- monoclinic ZrO₂, C(O)-Sr(Zr) associate, charge -1, spin 1/2, on the O site with 3 Zr at a mean 2.09 Å, about C1 symmetry, nucleus: Zr with 7 O at 2.05 to 2.27 Å, 3.13 Å from the atom with the most spin: PBEsol on HSE06 geometries (remark: the sign means little, as η is near 1) quadrupolar coupling constant of ⁹¹Zr -24.1 MHz